| crystal | case | functional | remark | result |
|---|---|---|---|---|
| amorphous Ta2O5 with 4.7 OH per nm² | reaction O-H* + Ru(acac)2(CO)2 → O-Ru(acac)(CO)2* + Hacac (Ru(acac)2(CO)2 = bis(acetylacetonato)dicarbonylruthenium), 1.27 nm² cell | r2SCAN+rVV10 | this method missed its lab check on barriers; crowded by its periodic images; one patch of a glass that a learned potential made; the saddle may be that of another motion; the slab has a lower form | activation barrier from the adsorbed state 1.42 eV; energy of the transition state with respect to the separated reactants -0.31 eV |
| OH-terminated α-cristobalite SiO2(101), 4.9 single SiOH/nm² | reaction O-SiH2(NEt2)* → O-SiH3* + EtN=CHMe (β-hydride elimination; following O-H* + SiH2(NEt2)2 → O-SiH2(NEt2)* + HNEt2; the grafted Si is bonded to one O of the surface), 1.63 nm² simulation cell | RPBE//r2SCAN+rVV10 | not checked against measurements; a lower path may exist | barrier height 2.61 eV; ΔE‡_rev (adsorbed products) 1.65 eV |
| hydroxylated monoclinic HfO2(-111), with 2.3 terminal OH and 2.3 bridging OH per nm² | reaction Ru(chd)(CO)3 → Ru(chd)(CO)2* + CO (neutral ligand's displacement; chd = 1,3-cyclohexadiene), 1.31 nm² cell | rev-vdW-DF2//r2SCAN+rVV10 | not checked against measurements | activation energy from the adsorbed state 1.28 eV; ETS − E(separated reactants) 0.54 eV; ΔE‡_rev (adsorbed products) 0.24 eV; energetic span of the reaction path, desorption included (largest rise from any state to a later one) 1.28 eV |
| otherwise H-terminated Si(110) | reaction SiHCl3(g) → SiHCl2* + Cl* (dissociative adsorption) at two bonded surface atoms (bare Si and bare Si), 1.25 nm² simulation cell | RPBE//r2SCAN+rVV10 | r2SCAN+rVV10 missed its lab check on barriers | activation energy from the adsorbed state 0.34 eV; ETS − E(separated reactants) 0.56 eV; activation energy for the back reaction 1.85 eV; energetic span δE, max(Ej − Ei) with state j after state i 0.56 eV |